{"formula": "vapor-phase conversion of NbI5 and AlH(CH3)2 into NbHI4 and Al(CH3)2I by exchange of ligands", "xc": "PW6B95-D3(BJ)//ωB97X-D3(BJ)", "remark": "not checked against measurements", "ΔH_rxn at 298 K [kJ mol⁻¹]": -68.0}